Computed values

## monoclinic hafnium dioxide, nearest-neighbor Sr_Hf–Ti_Hf pair, ground-state structure at each charge state q
HSE06 results
remark: the pair may not be bound; the supercell may bias an open shell's anisotropy; not checked against measurements
lowest principal value of the elastic dipole tensor for q = -3, EF = E_VBM (positive = expansive): 11.8 eV
middle eigenvalue of the elastic dipole tensor, charge state -3, EF at the valence band maximum (positive for lattice expansion): 13.8 eV
maximum eigenvalue of the elastic dipole tensor Pij for q = -3 and EF = E_VBM (positive = expansive): 32.1 eV

## α-gallium(III) nitride, nearest-neighbor Cd_Ga–Cd_Ga pair, ground-state structure at each charge state q
HSE06 results
remark: not checked against measurements
lowest principal value of the elastic dipole tensor for q = -1, EF = E_VBM (positive = expansive): 17.2 eV
middle eigenvalue of the elastic dipole tensor, charge state -1, EF at the valence band maximum (positive for lattice expansion): 22.2 eV
maximum eigenvalue of the elastic dipole tensor Pij for q = -1 and EF = E_VBM (positive = expansive): 23.7 eV

## 4H-carborundum (space group P63mc), nearest-neighbor Be_Si–P_C pair, ground-state structure at each charge state q
DD-r2SCAN results
remark: not checked against measurements
P_min (q = 0), lowest principal value of the elastic dipole tensor Pij (P > 0 for expansion): 5.2 eV
intermediate eigenvalue of the elastic dipole tensor in charge state 0 (positive for lattice expansion): 14.7 eV
highest principal component of the elastic dipole tensor, P_max (charge state 0, positive for expansion of the host): 15.3 eV

## rutile stannic oxide, nearest-neighbor Ga_Sn–Nb_Sn pair, ground-state structure at each charge state q
HSE06 results
remark: the supercell may bias an open shell's anisotropy; not checked against measurements
lowest principal value of the elastic dipole tensor for q = +1, EF = E_VBM (positive = expansive): -14.1 eV
middle eigenvalue of the elastic dipole tensor, charge state +1, EF at the valence band maximum (positive for lattice expansion): -9.1 eV
maximum eigenvalue of the elastic dipole tensor Pij for q = +1 and EF = E_VBM (positive = expansive): 2.4 eV

## alpha-quartz silicon dioxide, nearest-neighbor N_O–S_O pair, ground-state structure at each charge state q
DD-r2SCAN results
remark: not checked against measurements
lowest principal value of the elastic dipole tensor for q = +1, EF = E_VBM (positive = expansive): -7.4 eV
middle eigenvalue of the elastic dipole tensor, charge state +1, EF at the valence band maximum (positive for lattice expansion): -0.8 eV
maximum eigenvalue of the elastic dipole tensor Pij for q = +1 and EF = E_VBM (positive = expansive): 5.3 eV

## HfSiO4 (space group I41/amd), interstitial vanadium (V, which isn't a vacancy), in the lowest form on its migration path
PBEsol results
remark: the supercell may bias an open shell's anisotropy; not checked against measurements
lowest principal value of the elastic dipole tensor for q = +2, EF = E_VBM (positive = expansive): 8.2 eV
middle eigenvalue of the elastic dipole tensor, charge state +2, EF at the valence band maximum (positive for lattice expansion): 9.8 eV
maximum eigenvalue of the elastic dipole tensor Pij for q = +2 and EF = E_VBM (positive = expansive): 19.3 eV

## α-Al2O3 (space group R-3c), La on Al's site, in its lowest form at each charge
DD-r2SCAN results
remark: not checked against measurements
P_min (q = 0), lowest principal value of the elastic dipole tensor Pij (P > 0 for expansion): 19.5 eV
intermediate eigenvalue of the elastic dipole tensor in charge state 0 (positive for lattice expansion): 37.6 eV
highest principal component of the elastic dipole tensor, P_max (charge state 0, positive for expansion of the host): 37.6 eV

## wurtzite zinc(II) oxide (space group P63mc), nearest-neighbor Al_Zn–N_O pair, ground-state structure at each charge state q
HSEsol results
remark: the pair may not be bound; not checked against measurements
lowest principal value of the elastic dipole tensor for q = +1, EF = E_VBM (positive = expansive): -3.6 eV
middle eigenvalue of the elastic dipole tensor, charge state +1, EF at the valence band maximum (positive for lattice expansion): 0.9 eV
maximum eigenvalue of the elastic dipole tensor Pij for q = +1 and EF = E_VBM (positive = expansive): 1.1 eV

## zinc-blende GaAs (space group F-43m), Ga on As's site next to Zn on Ga's site, in its lowest form at each charge
HSE06 results
remark: the spin is unsure
lowest principal value of the elastic dipole tensor for q = +1, EF = E_VBM (positive = expansive): 1.7 eV
middle eigenvalue of the elastic dipole tensor, charge state +1, EF at the valence band maximum (positive for lattice expansion): 6.5 eV
maximum eigenvalue of the elastic dipole tensor Pij for q = +1 and EF = E_VBM (positive = expansive): 6.5 eV

## CuAu-I ordered In0.5Ga0.5As (space group P-4m2), nearest-neighbor Be_Ga–Si_In pair, ordered phase of the alloy, minimum-energy defect configuration at each q
DD-r2SCAN results
remark: not checked against measurements
P_min (q = 0), lowest principal value of the elastic dipole tensor Pij (P > 0 for expansion): -12.4 eV
intermediate eigenvalue of the elastic dipole tensor in charge state 0 (positive for lattice expansion): -11.0 eV
highest principal component of the elastic dipole tensor, P_max (charge state 0, positive for expansion of the host): -10.9 eV

## c-elemental silicon, nearest-neighbor Ga_Si–Se_Si pair, ground-state structure at each charge state q
r²SCAN results
P_min (q = 0), lowest principal value of the elastic dipole tensor Pij (P > 0 for expansion): 1.8 eV
intermediate eigenvalue of the elastic dipole tensor in charge state 0 (positive for lattice expansion): 5.4 eV
highest principal component of the elastic dipole tensor, P_max (charge state 0, positive for expansion of the host): 5.4 eV

## diamond-cubic germanium (space group Fd-3m), nearest-neighbor Sn_Ge–Va_Ge pair, ground-state structure at each charge state q
DD-r2SCAN results
lowest principal value of the elastic dipole tensor for q = -2, EF = E_VBM (positive = expansive): -21.1 eV
middle eigenvalue of the elastic dipole tensor, charge state -2, EF at the valence band maximum (positive for lattice expansion): 0.8 eV
maximum eigenvalue of the elastic dipole tensor Pij for q = -2 and EF = E_VBM (positive = expansive): 0.8 eV

## rutile GeO2 (space group P42/mnm), Ga on Ge's site next to a vacancy of O, in its lowest form at each charge
HSE06 results
remark: not checked against measurements
lowest principal value of the elastic dipole tensor for q = +1, EF = E_VBM (positive = expansive): -0.8 eV
middle eigenvalue of the elastic dipole tensor, charge state +1, EF at the valence band maximum (positive for lattice expansion): 8.5 eV
maximum eigenvalue of the elastic dipole tensor Pij for q = +1 and EF = E_VBM (positive = expansive): 12.8 eV

## periclase (magnesia), Fe_i, at the global minimum of its migration energy profile
HSE06 results
remark: a rival form or path lies close; the supercell may bias an open shell's anisotropy; not checked against measurements
lowest principal value of the elastic dipole tensor for q = +2, EF = E_VBM (positive = expansive): 13.4 eV
middle eigenvalue of the elastic dipole tensor, charge state +2, EF at the valence band maximum (positive for lattice expansion): 31.3 eV
maximum eigenvalue of the elastic dipole tensor Pij for q = +2 and EF = E_VBM (positive = expansive): 34.3 eV

## ZnTe (space group F-43m), vacancy of Zn next to a vacancy of Zn, in its lowest form at each charge
DD-r2SCAN results
remark: the pair may not be bound; not checked against measurements
lowest principal value of the elastic dipole tensor for q = -4, EF = E_VBM (positive = expansive): -8.7 eV
middle eigenvalue of the elastic dipole tensor, charge state -4, EF at the valence band maximum (positive for lattice expansion): -7.7 eV
maximum eigenvalue of the elastic dipole tensor Pij for q = -4 and EF = E_VBM (positive = expansive): -7.5 eV

## cubic Y2O3 (space group Ia-3), Ge on Y's site next to Zr on Y's site, in its lowest form at each charge
r²SCAN results
remark: the supercell may bias an open shell's anisotropy; not checked against measurements
lowest principal value of the elastic dipole tensor for q = -1, EF = E_VBM (positive = expansive): -5.1 eV
middle eigenvalue of the elastic dipole tensor, charge state -1, EF at the valence band maximum (positive for lattice expansion): 3.1 eV
maximum eigenvalue of the elastic dipole tensor Pij for q = -1 and EF = E_VBM (positive = expansive): 5.1 eV